cubic La3Au3Bi4 (#220) was studied in r²SCAN+SOC (remark: The undoped crystal's own electrons and holes change the coefficient by 10 μV/K or more up to 10¹⁸ per cm³ at 300 K, up to 10²⁰ at 600 K and up to 10²⁰ at 900 K, and the second set's often at heavier doping and lower temperature too. Those values, of which some even have their sign reversed, hang on the gap, and on giving electrons and holes the same relaxation time. r2SCAN usually makes a gap too narrow. HSE06 gives these bands a gap of 0.49 eV), where its undoped Seebeck coefficient with scattering by density of states (300 K) equals -631 μV/K, its undoped Seebeck coefficient with scattering by density of states (600 K) equals -327 μV/K and its undoped Seebeck coefficient with scattering by density of states (900 K) equals -219 μV/K.
Within HSE06+SOC, orthorhombic Ag5VS4F2 (#38) is found to have a undoped Seebeck coefficient (a, 600 K) of 355 μV/K, a undoped Seebeck coefficient (a, 900 K) of 218 μV/K, a undoped Seebeck coefficient (b, 600 K) of -309 μV/K, a undoped Seebeck coefficient (b, 900 K) of -198 μV/K, a undoped Seebeck coefficient (c, 600 K) of -37 μV/K and a undoped Seebeck coefficient (c, 900 K) of -21 μV/K.
Within r²SCAN+U, Ba4CeMn3O12 (R-3m) is found to have a rms displacement along one axis at 298 K (Ba) of 0.090 Å, a rms displacement along one axis at 298 K (Ce) of 0.060 Å, a rms displacement along one axis at 298 K (Mn) of 0.062 Å and a rms displacement along one axis at 298 K (O) of 0.093 Å.
Within r²SCAN+U, MgAlCrO4 spinel (#74) (at 300 kelvin) is found to have a lattice thermal conductivity within one 100 nm grain (a) of 18 W/(m K), a lattice thermal conductivity within one 100 nm grain (b) of 19 W/(m K) and a lattice thermal conductivity within one 100 nm grain (c) of 18 W/(m K).